Crystal  Symmetry  System  Functional  Remark  Result
AuCuInGaTe4  I-4  -  HISS+SOC  -  atomic volume 29.8 A^3/atom
Ca3BBiO3  #194  -  LDA  -  atomic volume 17.7 A^3/atom
CuCd2AlSe4  #121  -  r2SCAN  -  theoretical density 5.236 g/cm^3; ⟨d_NN⟩ 2.475 angstrom; unit cell dimension a 5.830 angstrom; unit cell dimension c 11.78 angstrom; average Cd-site bond length (4 nearest neighbors) 2.642 angstrom
YFe2Ga2C  #123  biaxially strained by +1.5% in the (001) plane  optB88-vdW  -  atomic volume 13.9 A^3/atom
KBiO2  #15  biaxially strained by +2% in the (010) plane  WC  -  computed minimum vertical band gap 1.720 eV
TaWMo2  Cmmm  -  PBEsol  -  ΔH_f -0.07 eV per atom
Tl (elemental thallium)  #194  -  PBEsol  without LO-TO splitting  highest optical phonon frequency at Γ 89 cm^-1
LaPdIn2  #225  -  PET-OMAD-S (machine-learned potential)  -  maximum zone-centre phonon frequency ω_max of the modelled cell 157.6 cm^-1
YIrAl2  #63  -  PET-OMat-S (machine-learned potential)  -  VRH shear modulus G 41.12 GPa; Hill Young's modulus E_H 107.5 GPa; VRH Poisson's ratio 0.308; polycrystalline longitudinal sound velocity 4.511 km/s; polycrystalline shear wave velocity 2.378 km/s; Debye temperature from elastic constants 296.0 K
ZnLa3O  Pm-3m  -  r2SCAN  without LO-TO splitting  highest optical phonon frequency at Γ 363 cm^-1
Mg3Zn2Cu  Cmmm  -  PET-OMat-S (machine-learned potential)  without LO-TO splitting  highest optical phonon frequency at Γ 256 cm^-1
GaAl2P3  #44  2 GPa  r2SCAN  -  unit cell dimension a 3.840 angstrom; lattice parameter b 11.51 angstrom; unit cell dimension c 5.423 angstrom; theoretical density 3.000 g/cm^3; ⟨d_NN⟩ 2.350 angstrom; d_min(P–first shell) 2.350 angstrom
V2Se3Te  #187  -  PBEsol+SOC  -  net spin moment 0.31 μB/atom
BaAl2Ge2O8  #147  -  HSE06  -  electron effective mass m* 0.44 m0
V2TiSiC4  #156  uniaxial [0001] strain of +1.5%  r2SCAN  -  lowest optical-branch frequency at the BZ center (negative for an imaginary mode) 100.6 cm^-1
Co3PdN  Pm-3m  -  HSE06  -  ΔH_f -0.19 eV per atom